DFT results

1. Ti2Nb (P21/m): r2SCAN mean Bader basin volume (Ti) 14.8 Å³, mean Bader basin volume (Nb) 23.0 Å³
2. Ba2 O6 Pt1 Rh1 (C2/m): r2SCAN mean Bader basin volume (Ba) 21.9 Å³, mean Bader basin volume (Pt) 12.5 Å³, mean Bader basin volume (Rh) 11.2 Å³, mean Bader basin volume (O) 12.0 Å³
3. Fe1 Ga4 Rh5 (P4/mmm): r2SCAN mean Bader basin volume (Fe) 10.2 Å³, mean Bader basin volume (Rh) 16.3 Å³, mean Bader basin volume (Ga) 10.8 Å³
4. Ba1 P2 Pd1 (Amm2): r²SCAN+rVV10 mean Bader basin volume (Ba) 27.1 Å³, mean Bader basin volume (Pd) 23.3 Å³, mean Bader basin volume (P) 23.8 Å³
5. C2H5N9O (P2_1/c): r²SCAN+rVV10 mean Bader basin volume (C) 5.0 Å³, mean Bader basin volume (H) 2.0 Å³, mean Bader basin volume (O) 19.3 Å³, mean Bader basin volume (N) 13.1 Å³
6. La1 Sc1 Se4 Y2 (P2/m): r2SCAN mean Bader basin volume (La) 22.3 Å³, mean Bader basin volume (Y) 16.3 Å³, mean Bader basin volume (Sc) 12.9 Å³, mean Bader basin volume (Se) 31.6 Å³
7. As2 Eu1 Ga2 O7 (R32): r2SCAN mean Bader basin volume (Eu) 20.0 Å³, mean Bader basin volume (Ga) 8.9 Å³, mean Bader basin volume (As) 19.9 Å³, mean Bader basin volume (O) 16.5 Å³
8. Ag2 Al1 Ga1 (Pmm2): r2SCAN mean Bader basin volume (Ag) 18.7 Å³, mean Bader basin volume (Ga) 16.4 Å³, mean Bader basin volume (Al) 12.6 Å³
9. Al1 Ta1 V1 (Imma): r2SCAN mean Bader basin volume (Ta) 18.9 Å³, mean Bader basin volume (V) 13.5 Å³, mean Bader basin volume (Al) 11.5 Å³
10. Ag1 Cu2 Nb1 Se4 (P-42m): r²SCAN+rVV10 mean Bader basin volume (Ag) 23.0 Å³, mean Bader basin volume (Cu) 14.7 Å³, mean Bader basin volume (Nb) 14.2 Å³, mean Bader basin volume (Se) 31.5 Å³
11. Ga1 Hf1 (Cmcm): r2SCAN mean Bader basin volume (Hf) 16.1 Å³, mean Bader basin volume (Ga) 20.9 Å³
12. Zr5Mn4In (P4/mmm): r2SCAN mean Bader basin volume (Zr) 18.1 Å³, mean Bader basin volume (Mn) 20.1 Å³, mean Bader basin volume (In) 26.2 Å³